Crystal & Symmetry & Case & Method & Remark & Result \\
\hline
(101) Sn$_{2}$Ni$_{4}$Ca surface & I4/mcm & 13.6 Å film & HSE06 & - & density of states within about 0.2 eV of the Fermi level 0.378 states/eV per atom \\
(11-20) Sn$_{2}$CdAs$_{2}$ surface & R-3m & 8.1 Å film & r²SCAN & - & density of states within about 0.2 eV of the Fermi level 0.227 states/eV per atom \\
(100) Ba$_{2}$O surface & P4/nmm & 12.6 Å film & r²SCAN & - & density of states within about 0.2 eV of the Fermi level 0.866 states/eV per atom \\
(010) Sn$_{2}$ZnSr surface & P2$_{1}$/m & 6.8 Å film & r²SCAN+SOC & - & density of states within about 0.2 eV of the Fermi level 0.553 states/eV per atom \\
Zr2VMnGe2 & P-4m2 & (001) surface, 14.1 Å film & PBEsol & - & density of states within about 0.2 eV of the Fermi level 0.955 states/eV per atom; spin polarisation near the Fermi level -0.28 %; largest spin moment on one atom 1.974 μB \\
InNi$_{2}$Lu$_{2}$ & - & (100)-oriented film, about 7 Å thick, with Y for the outermost Lu & BEEF-vdW & - & density of states within about 0.2 eV of the Fermi level 0.777 states/eV per atom \\
(100) PtCoW$_{2}$ surface & I4/mmm & 9.4 Å film & r²SCAN+rVV10 & - & density of states within about 0.2 eV of the Fermi level 0.871 states/eV per atom \\
NiIr & I4$_{1}$/amd & - & vdW-DF-C09 & - & density of states within about 0.2 eV of the Fermi level 1.118 states/eV per atom; mean Fermi velocity 3.425 10⁵ m/s \\
MgVCo2 & P4/mmm & (110) surface, 6.1 Å film & r²SCAN+rVV10 & doubtful & density of states within about 0.2 eV of the Fermi level 0.811 states/eV per atom; spin polarisation near the Fermi level -43.23 %; largest spin moment on one atom 1.468 μB \\
CrRu3 & P-6m2 & (11-20) surface, 4.0 Å film & HSE06 & doubtful & density of states within about 0.2 eV of the Fermi level 0.756 states/eV per atom \\
(100) NiBaGe surface & Pnma & 8.8 Å film & r²SCAN & - & density of states within about 0.2 eV of the Fermi level 0.753 states/eV per atom \\
Al$_{3}$Nb$_{5}$ & - & (101)-oriented film, about 11 Å thick, with Hf for the outermost Nb & HSE06 & - & density of states within about 0.2 eV of the Fermi level 0.629 states/eV per atom \\